C2H4N2NiO4 in P21/c, monoclinic was studied in HISS (remark: not the ground state), where its net magnetic moment equals 0.2 μB per atom.

Cu2MnGeS4 in I-42m, tetragonal (+2% equibiaxial strain in (001), other strain components zero) was studied in rVV10, where its net magnetic moment equals 0.6 μB per atom.